{"formula": "tetragonal Fe4Hf5Nb(101) slab", "sg": "P4/mmm", "case": "12.2 Å thick film", "xc": "N12", "work function [eV]": 3.60}
{"formula": "rhombohedral BiLa2S(11-20) slab", "sg": "R-3m", "case": "10.9 Å thick film", "xc": "r2SCAN+SOC", "work function [eV]": 2.95}